First-principles data

- Hg2Zn5Te7 (R3m, #160): HSE06 calculated width of the largest electronic gap close to EF 1.101 eV, calculated highest occupied to lowest unoccupied eigenvalue gap 1.101 eV
- Ta3V3N10 (Amm2, #38): rMS-RPBEl (remark: doubtful: it includes the strain energy of another functional's geometry) mixing energy relative to Ta3N5 and V3N5 in the Cmcm structure 30.71 meV per atom
- NaCl-type ScSe, Lu_Sc defect, substitution level 1/16: LDA density of states N(E) averaged over approximately EF ± 0.4 eV 0.656 states/eV per atom
- La6AsP2Se3 (C2/m, #12), P_Se[0] defect (site 1 of 2), 36-atom simulation cell, with respect to the elemental phases: BEEF-vdW (remark: doubtful: it includes the strain energy of another functional's geometry) energy of formation 0.77 eV